Computed values

formula, symmetry, theory, remark, B/G, longitudinal wave speed cL [km s⁻¹], transverse wave speed cT [km s⁻¹], Debye velocity [km s⁻¹], Debye temp. [K], "κL,min [W/(m·K)]"
NbMoGa, I4mm, r2SCAN, "metallic, and in good metals electrons carry most of the heat", 2.05, 6.00, 3.26, 3.64, 428, 1.1
BiNi2ScO6, R3, r2SCAN+U, -, 2.18, 6.36, 3.39, 3.79, 502, 1.4